Simulation summary

- MgZnCd2Te4 (Cm), -1.5% biaxial strain in the (010) plane: PBEsol (remark: doubtful) mean clamped-ion dielectric constant 7.962, polarization-averaged long-wavelength refractive index 2.822
- ScBi3Se2Te4 (Pm): r2SCAN+D3(BJ) mass density 6.986 g/cm3, avg. NN distance rNN 2.897 angstrom, a-axis lattice constant 7.417 angstrom, unit cell dimension b 4.207 angstrom, lattice parameter c 10.52 angstrom, interaxial angle β in the conventional cell 104.0 deg